Computed values

Q: What does r2SCAN-D4//ωB97X-D3(BJ) give for the electron-induced ion-pair dissociation of gaseous CrO$_2$(NH$_2$)$_2$ into NH$_2$⁺ and CrO$_2$(NH$_2$)⁻ (remark: not checked against measurements; the double hybrid and the other functionals disagree; a structure keeps a stray imaginary mode)?
A: The thermochemical threshold energy at 0 K is 12.16 eV.

Task: estimate the LAK on r2SCAN+rVV10 geometries result for 2H-MoSe$_2$:P (P63/mmc, [P] = 5.0×10²⁰ cm⁻³, 1.56% of Se sites) (layered bulk, neutral dopants in a periodic supercell, undoped r2SCAN+rVV10 lattice parameters, without SOC) (remark: not checked against measurements).
Answer: shift of the valence band edge on doping (aligned at the host's cores) 0.087 eV, spectral weight kept by the valence band edge 91 %, share of the valence band edge on P 3.6 %, spin splitting of the valence band edge (minority minus majority) 0.015 eV, shift of the conduction band edge on doping (aligned at the host's cores) 0.024 eV and spectral weight kept by the conduction band edge 99 %

Task: estimate the r2SCAN-D4/SMD//B3LYP-D4 with no outer waters result for the aqueous conversion of [In(HP2O7)(OH)(H2O)3]⁻ (octahedral, singlet, ligand bound by 2 phosphoryl O, protonated at phosphoryl O) to [In(H2P2O7)(OH)2(H2O)2]⁻ (octahedral, singlet, ligand bound by 2 phosphoryl O, protonated at phosphoryl O ×2) (balanced by liquid water; ligand, in any protonation state: pyrophosphate) (remark: not checked against measurements).
Answer: standard Gibbs energy change at 25 °C -3.2 kJ/mol

Task: estimate the r2SCAN+rVV10 result for the reaction O-SiH2(NEt2)* + H → O-SiH2(NEtCHMe)* + H2 (hydrogen abstraction by a radical; following O-H* + SiH2(NEt2)2 → O-SiH2(NEt2)* + HNEt2; the grafted Si is bonded to one O of the surface) on α-cristobalite SiO2(101) with 4.9 single silanols per nm² (1.63 nm² cell) (remark: no other adsorption site was searched).
Answer: zero-point correction to the adsorption energy before reaction 0.01 eV

Task: estimate the ωB97M-V//ωB97X-D3(BJ) result for gaseous BH3(SMe2) (name: (dimethyl sulfide)trihydridoboron) (remark: not checked against measurements).
Answer: vertical ionization energy 10.14 eV and adiabatic ionization energy 9.10 eV

Task: estimate the r2SCAN meta-GGA result for an O atom (bonded to 1 In and 3 Zn; to 1 In and 2 Zn without the defect; 3.33 Å from the defect) at interstitial H (charge -1; as a hydroxyl; nearest metals Zn at 2.3 Å, Zn at 2.3 Å, Zn at 2.4 Å, Zn at 2.5 Å and Zn at 2.7 Å) in amorphous In-Zn oxide (In:Zn = 1:3) (remark: not checked against measurements; a learned potential made the glass; it may ionize in a larger cell; metals trap two of the electrons, and in HSE06 such forms are almost never as stable as charge +1; includes a lasting rearrangement of the glass; without the cell's charged background, about 0.2 eV higher per unit of positive charge; with the core hole its sign may differ).
Answer: initial-state O 1s binding-energy shift (relative to its element's mean in the defect-free film) -0.32 eV and initial-state O 1s binding-energy shift (relative to the same atom without the defect) -0.15 eV

Task: estimate the HSE06 hybrid DFT result for HfO$_2$:Sn (18.8 cat%) in the monoclinic P21/c phase (zero stress, one Hf$_{26}$Sn$_6$O$_{64}$ special quasirandom structure (SQS)) (remark: not checked against measurements).
Answer: calculated band gap (counting any defect levels) 5.09 eV

Q: What does r2SCAN+rVV10 give for Pb-doped anatase TiO$_2$ with 1 Pb substituting for Ti and 1 oxygen vacancy per 16 formula units (min-energy config. found, stress = 0, SG Pm) (remark: not checked against measurements)?
A: The mean bond length of Ti is 1.936 Å, the effective coordination number of Ti is 5.7, the mean bond length of Pb is 2.298 Å and the effective coordination number of Pb is 4.1.

Q: What does r2SCAN meta-GGA give for an O atom (bonded to 2 Ga and 1 Zn; 3.45 Å from the defect) at interstitial H (charge -1; as H on metal; nearest metals In at 1.8 Å, Ga at 2.2 Å, Ga at 2.7 Å, Zn at 3.1 Å and In at 3.1 Å) in amorphous In-Ga-Zn-O (In:Ga:Zn = 1:2:1) (remark: such values missed their lab check; a learned potential made the glass; usually not the lowest form at this charge)?
A: The quadrupole coupling C_Q of ¹⁷O is 5.32 MHz and the field-gradient asymmetry η is 0.72.

Q: What does r2SCAN meta-GGA give for the nitrogen-hydrogen pair (N$_\text{i}$–H$_\text{i}$) in diamond cubic Si in Fd-3m (charge 0, C1 symmetry, local vibrational mode: the highest of 4, mainly a stretch of N-H) (remark: the structure may be metastable in r2SCAN)?
A: The share of the mode's kinetic energy (on the defect's H) is 0.94, the share of the mode's kinetic energy (on the defect's N) is 0.06 and the angle of the motion from a ⟨110⟩ direction (for the defect's H) is 3 degrees.

Task: estimate the RPBE//rev-vdW-DF2 result for the reaction 3 Ni(iPr-dad)2(g) + 1/2 [AlCl3]2(g) → Ni3Al(s) + 6 CH3CCH(g) + 9 C2H2(g) + 12 HCN(g) + 39/2 H2(g) + 3 HCl(g) (iPr-dad: 1,4-diisopropyl-1,4-diazabutadiene) (remark: this method missed its lab check, putting depositions too far uphill).
Answer: electronic reaction energy 52.22 eV, reaction free energy with each gas at 1 bar (200 °C) 11.80 eV, reaction free energy with each gas at 1 bar (300 °C) 4.82 eV and reaction free energy with each gas at 1 bar (400 °C) -2.21 eV

Task: estimate the DFT (PBEsol) result for the band of the bend of NH bonded to two Si (the highest in wavenumber of 3 such; one mode per cell) at the reacting site after the step N-H* + SiMe3Cl → N-SiMe2Cl* + CH4 on β-Si$_3$N$_4$(0001) functionalized with NH$_2$ at 6.0/nm² and NH at 6.0/nm² (computational cell 1.5 nm² in area) (remark: such values missed their lab check in r2SCAN+rVV10; the product may have lower forms).
Answer: harmonic wavenumber 1254 cm-1

Task: estimate the HSE06 on r2SCAN geometries result for a Ga atom (with a share of the trapped electrons; neighbours O at 1.88, 1.92 and 1.98 Å; nearest metal In at 2.69 Å; 1.51 Å from the defect) at an O vacancy (charge 0; the missing O was bonded to 1 In, 1 Ga and 1 Zn; nearest metals Ga at 1.5 Å, In at 1.9 Å, Zn at 2.5 Å, Ga at 3.4 Å and Zn at 3.5 Å) in amorphous In-Ga-Zn-O (In:Ga:Zn = 2:1:1) (remark: such values missed their lab check; a learned potential made the glass).
Answer: quadrupole coupling C_Q of ⁷¹Ga -21.8 MHz and field-gradient asymmetry η 0.86

Q: What does HSE06 ΔSCF on r2SCAN geometries give for an O atom (of a hydroxyl; neighbours In at 2.24 Å (which has 6 O), In at 2.26 Å (6 O), In at 2.28 Å (3 O); H at 1.005 Å; 1.0 Å from the defect) at interstitial H (charge -1; as a hydroxyl; nearest metals In at 2.6 Å, Zn at 2.7 Å, In at 2.8 Å, Zn at 2.8 Å and Zn at 2.9 Å) in amorphous indium zinc oxide with an atomic In:Zn ratio of 1:2 (remark: a learned potential made the glass; metals trap two of the electrons, and in HSE06 such forms are almost never as stable as charge +1; includes a lasting rearrangement of the glass; without the cell's charged background, about 0.2 eV higher per unit of positive charge)?
A: The core-level O 1s binding-energy shift (relative to its element's mean in the defect-free film) is 0.77 eV.

Q: What does DFT (PBEsol) give for the band of the bend of OH bonded to two Hf (the 2nd highest in wavenumber of 5 such; one mode per cell) at the reacting site after the step O-H* + HfCl4 → O-HfCl3* + HCl on hydroxyl-terminated monoclinic HfO$_2$(-111) with 2.3 terminal and 2.3 bridged OH per nm² (computational cell 1.3 nm² in area) (remark: not checked against measurements; the product may have lower forms)?
A: The infrared intensity (per cell, field normal to the surface) is 12 km/mol.

Q: What does r2SCAN ΔSCF give for a Hf atom (bonded to 6 O at 2.02 to 2.19 Å and 1 Mo at 3.65 Å; 2.0 Å from the defect's centre; 3.1 Å into the monoclinic HfO2(010) from the electrode's outer plane) at an O vacancy (1.9 Å into the monoclinic HfO2(010) from the electrode's outer plane) in a stack of Mo(110)/m-HfO$_2$(010)/Mo(110) MIM structure with 5.6 added oxygen atoms per nm² (remark: atoms' shifts narrowly missed their lab check; one small model of the interface; the shift's zero is unsure by a few tenths of an eV; the frozen core made Hf's shifts 21% too large in test molecules)?
A: The core-level Hf 4f binding-energy shift (relative to the mean line 3 to 5.5 Å from the metal in the monoclinic HfO2(010) without the defect) is -0.57 eV.

Q: What does LC-ωPBE give for a Ge dangling bond (backed by two Si and one Ge) near the interface of SiO2 on relaxed Si0.25Ge0.75(001) (0.9 Å into the Si0.25Ge0.75 from interface 1, total charge 0, reaction: Ge• + H2 → Ge-H + H) (remark: one path at one site in one model; the released atom ends up bonded, not free; the same calculation in HSE06 missed its lab check)?
A: The forward barrier is 1.09 eV.

Task: estimate the CCSD(T)//ωB97X-D3(BJ) result for formation of the CF$_3$⁺ fragment ion via e⁻ + As(CF$_3$) → As + CF$_3$⁺ + 2e⁻ in the gas phase (remark: not checked against measurements).
Answer: thermochemical threshold energy at 0 K 11.27 eV

Q: What does r2SCAN+rVV10 give for the molybdenum sulfide MoS$_2$ in P6$_3$/mmc (2H, uniaxial tensile stress along [2-1-10]) (remark: the structure may change to another form before the highest stress)?
A: The true tensile stress (at 15.3% tensile strain) is 17.3 GPa, the true tensile stress (at 15.6% tensile strain) is 17.4 GPa, the true tensile stress (at 15.9% tensile strain) is 17.5 GPa, the true tensile stress (at 16.2% tensile strain) is 17.6 GPa, the true tensile stress (at 16.9% tensile strain) is 17.7 GPa and the true tensile stress (at 17.5% tensile strain) is 17.6 GPa.

Task: estimate the r2SCAN + a wind-force scattering model result for the jump of one solute Fe atom into a neighboring Al vacancy in Al in Fm-3m (jump vector (0, 0.5, 0.5) in fractional coordinates, jump length 2.83 Å) (remark: this method missed its lab check; the functionals differ widely).
Answer: electron-wind coefficient K, the wind's effective charge times the resistivity (negative if pushed along the electron flow) (current along the jump) -489 μΩ cm

Q: What does r2SCAN meta-GGA give for an O atom (bonded to 3 In; to 4 In without the defect; 2.72 Å from the defect) at interstitial H (charge -1; as a hydroxyl; nearest metals In at 2.6 Å, In at 2.7 Å, In at 2.7 Å, In at 2.8 Å and In at 2.9 Å) in amorphous In2O3 (remark: such values missed their lab check; a learned potential made the glass; it may ionize in a larger cell; metals trap two of the electrons, and in HSE06 such forms are almost never as stable as charge +1)?
A: The quadrupole coupling C_Q of ¹⁷O is 3.81 MHz and the field-gradient asymmetry η is 0.76.

Q: What does r2SCAN with semicore states give for a Ga atom (bonded to 4 O at 1.78 to 1.89 Å) in amorphous InGaZnO4 (cooled at 270 K/ps) (defect-free, quenched sample 1) (remark: such values missed their lab check; a learned potential made the glass)?
A: The quadrupole coupling C_Q of ⁷¹Ga is -20.2 MHz.

Q: What does PBE0-D3(BJ)//ωB97X-D3(BJ) give for ion-pair production in the gas phase (e + Si$_2$H$_5$Cl → Si$_2$H$_5$⁺ + Cl⁻ + e) (parent molecule: chlorodisilane) (remark: not checked against measurements)?
A: The thermochemical threshold energy at 0 K is 8.64 eV.

Task: estimate the RPBE on rescaled r2SCAN geometries result for a free-standing 0.89 nm thick (110) film of Mo in Im-3m (conduction along [001] at 300 K, 4 atomic planes thick) (remark: not checked against measurements).
Answer: ballistic conductance per width 20.0 G₀/nm, ballistic conductance per cross-sectional area 1.73 ×10¹⁵ S/m², ratio to the bulk's ballistic conductance per area 1.39 and ratio to the bulk's conductivity (at the same constant relaxation time) 1.17

Task: estimate the DFT-LDA result for polar o-Hf$_{0.5}$Zr$_{0.5}$O$_2$ with 6.25% of the cations replaced by Ti (coherent with the (111) plane of the polar phase at -3% biaxial strain, in its own most stable orientation, one SQS supercell (Hf$_{15}$Zr$_{15}$Ti$_2$O$_{64}$)) (remark: not checked against measurements).
Answer: calculated band gap (counting any defect levels) 3.12 eV

Q: What does r2SCAN + Boltzmann transport with a constant mean free path give for ZrOsGe in P-62m (r2SCAN structure) (remark: this method missed its lab check; so anisotropic that a polycrystal's value can lie far from the mean)?
A: The apparent carrier density from the size of the mean Hall coefficient at 295 K is 1.08 ×10²² cm⁻³ and the Hall mobility at 295 K per nm of mean free path is 3.67 cm²/(V s).

Task: estimate the LAK on r2SCAN geometries result for an In atom (neighbours O at 2.14, 2.15, 2.17, 2.19 and 2.21 Å; nearest metal Ga at 3.31 Å; 4.74 Å from the defect) at an O vacancy (charge +1; the missing O was bonded to 3 In; nearest metals In at 1.9 Å, In at 2.1 Å, In at 2.3 Å, In at 3.4 Å and In at 3.4 Å) in amorphous indium gallium oxide with an atomic In:Ga ratio of 2:1 (remark: a learned potential made the glass; this form is never the stable one in HSE06).
Answer: net s spin on the atom (in its PAW sphere) 0.005 electrons, net p spin on the atom (in its PAW sphere) 0.004 electrons and net d spin on the atom (in its PAW sphere) 0.001 electrons

Task: estimate the ωB97X-D3(BJ) result for gaseous AuMe(PF3)⁻ (doublet, anion of: methyl(trifluorophosphine)gold).
Answer: Au-C distance 2.087 Å, Au-P distance 2.321 Å and C-Au-P angle 180 degrees

Q: What does ωB97M-V//ωB97X-D3(BJ) give for gaseous AgCl (name: silver monochloride) (remark: not checked against measurements)?
A: The adiabatic ionization energy is 9.85 eV, the vertical electron affinity is 1.31 eV, the adiabatic electron affinity is 1.42 eV and the anion vertical detachment energy is 1.52 eV.

Task: estimate the r2SCAN meta-GGA result for iron on the gallium site (FeGa) in beta-Ga$_2$O$_3$ (octahedral Ga site, charge +2, 3 unpaired electrons).
Answer: distance from Fe to O (the 2 nearest O) 1.82 Å, stretching force constant between Fe and O (the 2 nearest O) 9.4 eV/Å², distance from Fe to O (the 3rd nearest O) 1.85 Å, stretching force constant between Fe and O (the 3rd nearest O) 7.6 eV/Å², distance from Fe to O (the 4th nearest O) 1.92 Å and stretching force constant between Fe and O (the 4th nearest O) 4.9 eV/Å²

Q: What does B2GP-PLYP-D3(BJ)//ωB97X-D3(BJ) give for ion-pair production in the gas phase (e + SnOI → SnI⁺ + O⁻ + e) (remark: not checked against measurements)?
A: The thermochemical threshold energy at 0 K is 8.80 eV.

Task: estimate the ωB97M-V/SMD//B3LYP-D4 result for the first intermediate in the aqueous cleavage of the Si-F bond of Si(OH)3-F by water (helped by NH3) (3 further explicit waters, etchant at 1 mol/L, associative path; at this point: adduct).
Answer: Si-F Wiberg bond order (bond to the leaving group) 0.49, intrinsic atomic orbital charge on the central Si 1.91 e and intrinsic atomic orbital charge on the leaving F -0.66 e